Simulation summary

Q: What does PBE+D3(BJ) give for Hf2SSe2Te in Pm?
A: The E_form is -1.28 eV/atom.

Task: estimate the BLYP result for the (10-11) surface of MgAl2 in P-3m1 (5.1 Å film) (remark: doubtful: it includes the strain energy of another functional's geometry).
Answer: γ_surf 0.37 J m⁻²

Q: What does DFT-PBE give for a neutral ruthenium antisite on the iridium site (Ru_{Ir}) in IrRu in R-3m (32-site supercell, μ_Ru at the Ru-rich limit)?
A: The E_form is 0.09 eV.

Task: estimate the DFT-PBE result for the (11-20) Cd2SeTe surface in P3m1 (t_film = 4.4 Å) (remark: doubtful: it includes the strain energy of another functional's geometry).
Answer: γ_surf 0.15 J m⁻²

Task: estimate the DFT (LDA) result for HgZn3S2Se2 in Amm2.
Answer: bulk modulus B 73 GPa

Experimentally, ZnTe (cubic, F-43m) has an electron affinity of 3.53 eV (298 K).
Task: estimate the HSE06@PBE result for the (11-20) hexagonal ZnTe surface in P6_3mc (t_film = 6.4 Å).
Answer: EA 3.25 eV

Task: estimate the PET-OMAD-S (machine-learned potential) result for zinc on the silver site (Zn_{Ag}) in In2AgNa3 in Fd-3m (on 1 of 4 sublattice sites).
Answer: substitution energy E_sub 0.21 eV

Q: What does r2SCAN+rVV10 give for a sheet of Sn2TeS2Se in Cm (2 ML) (remark: doubtful)?
A: The EA is 5.64 eV.

Task: estimate the DFT-PBEsol result for the (110) L21 GaZrCo2 surface (t_film = 8.5 Å).
Answer: work function φ 4.12 eV

Task: estimate the DFT-PBEsol result for a neutral boron vacancy (V_{B}) (site 2 of 2) in AlBN2 in P3m1 (-2% biaxial strain in the (0001) plane of the ordered structure, 32-atom supercell).
Answer: total spin moment ms of the cell 1 μ_B and maximum local spin moment 0.203 μ_B

Q: What does PET-OMat-S (machine-learned potential) give for GaScN2 in P3m1?
A: The volume is 13.2 Å³ per atom.

Measurements on bulk SiC (4H, P63mc) find a band gap of 3.28 eV.
Task: estimate the PBEsol+D3 result for the (10-10) 4H-SiC surface in P6_3mc (5.3 Å film with H-terminated surfaces).
Answer: theoretical electronic band gap 3.07 eV

Task: estimate the DFT-PBE result for the (100) AlGa2NAs2 surface in I-4m2 (t_film = 7.5 Å) (remark: doubtful: it includes the strain energy of another functional's geometry).
Answer: γ_surf 0.54 J m⁻²

Task: estimate the rSCAN result for the (11-20) AlGa2P2As surface in P3m1 (t_film = 5.9 Å).
Answer: E_vac − E_VBM 5.68 eV

Q: What does revPBE give for α-W?
A: The near-Fermi-level density of states (DOS, window half-width ≈ 0.2 eV) is 0.445 states/eV per atom and the avg. Fermi velocity vF is 7.858 10⁵ m/s.

Q: What does DFT-PBE give for lanthanum on the barium site (La_{Ba}) in Zn2Ba in Imma (on 1 of 8 sublattice sites)?
A: The near-Fermi-level density of states (DOS, window half-width ≈ 0.4 eV) is 0.740 states/eV per atom.

Task: estimate the revPBE result for the (10-10) Pd2Si surface in P-62m (t_film = 22.4 Å) (remark: doubtful: it includes the strain energy of another functional's geometry).
Answer: γ_surf 1.37 J m⁻²

Q: What does DFT-PBE give for the (10-10) surface of K2HgAs in P63/mmc (13.5 Å film) (remark: doubtful)?
A: The near-Fermi-level density of states (DOS, window half-width ≈ 0.2 eV) is 0.214 states/eV per atom.

Task: estimate the optB88-vdW result for nitrogen on the sulfur site (N_{S}) in Nb2SSe3 in P3m1 (on 1 of 4 sublattice sites) (remark: doubtful).
Answer: near-Fermi-level density of states (DOS, window half-width ≈ 0.4 eV) 0.671 states/eV per atom

Q: What does DFT-PBEsol give for GaAl2YN4 in P2/m?
A: The electron effective mass m* is 0.27 m_0.

Q: What does HSE06@PBE give for the (10-10) Ge3Si surface in P6_3mc (6.9 Å film with H-terminated surfaces)?
A: The E_vac − E_VBM is 4.91 eV.

Task: estimate the DFT-PBE result for a neutral H interstitial in YSi2TaO8 in I-4m2 (36-atom cell).
Answer: largest atomic shift in the host crystal 0.517 Å

Task: estimate the DFT-PBEsol result for a (010) film of TiSi (about 8 Å thick).
Answer: work function φ 3.66 eV

Q: What does DFT-PBEsol give for Ti4Ru5Ni in P4/mmm?
A: The unit-cell parameter a is 3.053 Å and the lattice constant c is 14.74 Å.

Q: What does LDA+U give for O substituting for N (next to 2 Nb, 3 Ta and 1 Ti) in TiTa2Nb2N5 in C2/m (20% O)?
A: The near-Fermi-level density of states (DOS, window half-width ≈ 0.4 eV) is 0.344 states/eV per atom.

Task: estimate the DFT-PBE result for ZnHgSe2 in P3m1 (remark: doubtful).
Answer: shear modulus (VRH average) 17.36 GPa, E_VRH 46.48 GPa, elastic stiffness c11 68.06 GPa, elastic stiffness c12 38.20 GPa, elastic stiffness c13 32.09 GPa and elastic stiffness c33 93.87 GPa

Q: What does DFT (LDA) give for silicon on the arsenic site (Si_{As}) (site 5 of 5) in Al4Ga2PAs5 in P3m1 (on 1 of 15 sublattice sites)?
A: The substitution energy E_sub is 2.04 eV.

Task: estimate the PBE+D3(BJ) result for a sheet of BiSb3S3Te3 in Cm (2 ML) (remark: doubtful).
Answer: EA 5.55 eV

Task: estimate the DFT-PBEsol result for a neutral zirconium vacancy (V_{Zr}) (site 1 of 3) in Zr3Hf2CN4 in Cm (30-atom supercell).
Answer: near-Fermi-level density of states (DOS, window half-width ≈ 0.4 eV) 0.254 states/eV per atom

When MgS (rock-salt, Fm-3m) is measured, the formation enthalpy is -1.82 eV/atom (298 K).
Task: estimate the DFT (LDA) result for MgS in P6_3mc.
Answer: E_form -1.52 eV/atom

Q: What does DFT-PBEsol give for ZrGeO4 in P21/c?
A: The electron effective mass m* is 0.66 m_0.

Task: estimate the HSE06@PBE result for the (100) BaTeS2 surface in P-42_1m (t_film = 10.8 Å).
Answer: theoretical electronic band gap 1.84 eV